Calculated properties

At the r2SCAN+U level, Cr₅O₁₂ (space group Ia3̄d) shows a density ρ of 3.38 g cm⁻³ and an energy relative to the most stable decomposition products of 46 meV/atom.

At the DFT (r2SCAN) level, Pb₂YSbO₆ (space group C2) shows a density ρ of 8.25 g cm⁻³.

At the r2SCAN+rVV10 level, Cs₂GaAlTe₄ (space group I4̄2m) shows a density ρ of 4.96 g cm⁻³, an energy relative to the most stable decomposition products of 28 meV/atom and an E_coh of 3.21 eV/atom.

According to DFT (r2SCAN), Zr5CuHg4 (space group P4/n) has a density ρ of 10.38 g cm⁻³, an energy relative to the most stable decomposition products of 136 meV/atom, an E_coh of 3.52 eV/atom and a N(EF) of 0.77 per eV per atom.

According to DFT (r2SCAN), LaRu₂B₂ (space group Fddd) has a density ρ of 7.97 g cm⁻³, an energy relative to the most stable decomposition products of -65 meV/atom, an E_coh of 6.36 eV/atom and a N(EF) of 0.38 per eV per atom.

According to DFT (r2SCAN), EuSi₆₂S (space group R3m) has a density ρ of 2.45 g cm⁻³, an energy relative to the most stable decomposition products of 108 meV/atom, an E_coh of 4.57 eV/atom and a N(EF) of 0.06 per eV per atom.

At the DFT (r2SCAN) level, KSc₄SbAs₂Te₂ (space group R3̄m) shows a density ρ of 4.81 g cm⁻³, an energy relative to the most stable decomposition products of 40 meV/atom, an E_coh of 4.39 eV/atom and a N(EF) of 0.13 per eV per atom.

At the DFT (r2SCAN) level, Ta₆Au₃N₂ (space group P6₃/mcm) shows a density ρ of 16.70 g cm⁻³, an energy relative to the most stable decomposition products of 118 meV/atom, an E_coh of 6.64 eV/atom and a N(EF) of 0.36 per eV per atom.

According to DFT (r2SCAN), Ca4Lu2O7 (space group Cmcm) has a density ρ of 5.85 g cm⁻³, an energy relative to the most stable decomposition products of 38 meV/atom and an E_coh of 6.26 eV/atom.

At the DFT (r2SCAN) level, Co7IrPt24 (space group Pm-3m) shows a density ρ of 18.84 g cm⁻³, an energy relative to the most stable decomposition products of 12 meV/atom, an E_coh of 5.62 eV/atom and a N(EF) of 0.84 per eV per atom.

At the r2SCAN+rVV10 level, Bi₁₂MoSb₁₁Te₃₆ (space group P1) shows a density ρ of 7.00 g cm⁻³, an energy relative to the most stable decomposition products of 15 meV/atom and an E_coh of 2.82 eV/atom.

According to DFT (r2SCAN), MnCu₃As₂ (space group P4mm) has a density ρ of 7.48 g cm⁻³, an energy relative to the most stable decomposition products of 42 meV/atom, an E_coh of 3.55 eV/atom and a N(EF) of 0.22 per eV per atom.

According to r2SCAN+rVV10, CsCuSnS₃ (space group P4̄m2) has a density ρ of 4.44 g cm⁻³, an energy relative to the most stable decomposition products of 24 meV/atom and an E_coh of 3.70 eV/atom.

According to DFT (r2SCAN), Zr₁₃Nb₃N₁₆ (space group P6̄m2) has a density ρ of 7.30 g cm⁻³, an energy relative to the most stable decomposition products of 166 meV/atom, an E_coh of 6.98 eV/atom and a N(EF) of 0.31 per eV per atom.

According to r2SCAN+rVV10, Ni₃CrO₄(SO₄)₂ (space group P1̄) has a density ρ of 4.18 g cm⁻³, an energy relative to the most stable decomposition products of 1 meV/atom and an E_coh of 4.80 eV/atom.

According to DFT-PBEsol, TbMoSi (space group Pmmn) has a density ρ of 8.29 g cm⁻³, an energy relative to the most stable decomposition products of 33 meV/atom and a N(EF) of 0.84 per eV per atom.